Simulation summary

At the HSE06 on r2SCAN geometries level, an In atom (bonded to 5 O; 3.82 Å from the defect) at an O vacancy (charge +2; the missing O was bonded to 2 In and 2 Ga; nearest metals In at 2.3 Å, Ga at 2.5 Å, In at 2.6 Å, Ga at 3.0 Å and Ga at 3.3 Å) in low-density a-InGaZnO₄ (ρ = 5.53 g/cm³) (remark: such values missed their lab check, which had only other elements; a learned potential made the glass) shows a ¹¹⁵In nuclear quadrupole coupling constant (C_Q) of -263 MHz.